Calculated properties

reaction Rh(EtCp)(cod)* + O* → Rh(cyclo[CH2CH2CHCHCH2CHCHCH])(EtCp)* + OH* on Rh(111) precovered with 7.6 O per nm², 1.57 nm² cell, cod: 1,5-cyclooctadiene by r²SCAN+rVV10//rev-vdW-DF2 (remark: the same calculation in rev-vdW-DF2 missed its lab check on clean surfaces' barriers; the layer has a lower arrangement that the search missed; the layer rearranges into a higher form than its reference, and a lower one may exist; the search may have missed a lower arrangement of the layer; the slab's lower magnetic state isn't used; it binds differently on the clean surface; the clean surface's cell may differ in width) -> energy of the transition state less that on the clean surface, both relative to the gas 0.81 eV
MoC (P-6m2), Sn migration by the vacancy mechanism, on C's site, paired with a vacancy of C by PBEsol on r²SCAN geometries (remark: not checked against measurements; an upper bound; activation energies built on it missed their lab check) -> migration barrier (within the (001) plane) 2.79 eV, upper bound on the migration barrier (in all three dimensions) 4.87 eV, top of the highest hop in which the guest moves (above the lowest guest-vacancy pair) 2.77 eV
CuAu-type In0.5Ga0.5As, H_{i}-S_{As}, In and Ga in alternate (001) planes (the real alloy is mostly random), charge 0, Cs symmetry, local vibrational mode: the highest of 5, mainly a stretch of Ga-H by r²SCAN -> share of the mode's kinetic energy (on the defect's H) 0.99, angle of the motion from the c axis (for the defect's H) 50 degrees
wurtzite ZnO (P6_3mc), Sn_{Zn}-Si_{Zn}, Cs-symmetric defect, net charge +2 by RPBE at r²SCAN's lattice -> mean distance from Si to 4 O neighbours (for the defect's Si) 1.660 Å
Hf0.5Zr0.5O2:(Mg,Nb) in the polar Pca2₁ phase, on 6.25% and 12.5% of cation sites respectively, stress-free, one Hf13Zr13Nb4Mg2O64 SQS, most favourable unconstrained ferroelectric reversal path identified in a cell of 32 f.u. by r²SCAN+rVV10 -> volume per cation site (at the transition state) 33.50 Å³, calculated band gap (at the transition state) 3.47 eV
[Al(C3H2O4)3]3- (solvent: water), octahedral, singlet, ligand bound by 6 carboxyl O; ligand, in any protonation state: malonate by ωB97M-V/SMD//B3LYP-D4 with 12 explicit outer waters -> total intrinsic atomic orbital charge on the outer waters -0.72 e
reaction MoH2Cp2* + H* → MoHCp2* + H2* on Mo(111) by rev-vdW-DF2 (remark: the barrier may be far too high, as the path may not begin at the reactant's lowest pose) -> zero-point correction to the forward barrier -0.03 eV
Si-site B substitution at the coincidence interface joining tetragonal MoSi2(110) to O-terminated α-quartz-type SiO2(0001), solute occupying the most open Si site, one per 1.59 nm², surface cells matched 9:7, rotated by 19°, SiO2 strained 4.4% and 4% by r²SCAN (remark: not checked against measurements; an idealized interface, with no sites tried inside the SiO2; the partner has distorted) -> segregation energy from a substitutional site in bulk MoSi2 (negative if bound) -0.09 eV